When Cd2MgAsClI2 [Pm] is calculated with r²SCAN+D3(BJ) (remark: doubtful: it includes the strain energy of another functional's geometry), the formation energy per atom is -0.9 eV per atom.
We ran DFT (PBEsol) on AgCd2BO4 [I-42m] and found that its density of states within about 0.2 eV of the Fermi energy is 0.116 states/eV per atom, its modulus of rigidity (Hill average) is 24.19 GPa, its E_Hill is 68.51 GPa, its c11 is 170.8 GPa, its c12 is 128.3 GPa and its c13 is 122.1 GPa.
When Al2In4PSb5 [P3m1] is calculated with mBEEF, the formation energy per atom is -0.2 eV per atom.
We ran r2SCAN meta-GGA on PtTiGe [P-62m] and found that its density of states within about 0.2 eV of the Fermi energy is 0.511 states/eV per atom.
We ran r2SCAN meta-GGA on BiHg2Ba4AsSb2 [Pm] and found that its V/N is 37 Å³ per atom.
We ran DFT (PBEsol) on Bi2O2ClI [P4mm] (remark: doubtful) and found that its directionally averaged hole effective mass (harmonic mean) is 0.651 m₀.
We ran PET-OMAD-S (machine-learned potential) on WNb2Ta3 [Cmmm] and found that its formation energy per atom is 0.0 eV per atom.
When Sn3Zn4GeN8 [P1] (external pressure of 10 GPa) is calculated with DFT (PBEsol), the V/N is 12 Å³ per atom.
When TiAs2S6 [R3] (-0.75% equibiaxial strain in (0001)) is calculated with r²SCAN+D3(BJ), the E_strain is 0.692 meV/atom and the ⟨σ_∥⟩ (tension positive) is -0.641 GPa.
When PbPt2Sc [Fm-3m] (in the unit cell of ScCo2Pb) is calculated with HSE06 hybrid DFT (remark: without LO-TO splitting), the ω_max(Γ) is 222 cm^-1.
We ran HSE06 hybrid DFT on ordered Si0.25Ge0.75 [R3m] and found that its calculated smallest valence-to-conduction band gap at the same k-point is 1.136 eV.
We ran HSE06 hybrid DFT on BeAg2TiSe4 [I-42m] and found that its calculated smallest valence-to-conduction band gap at the same k-point is 1.927 eV.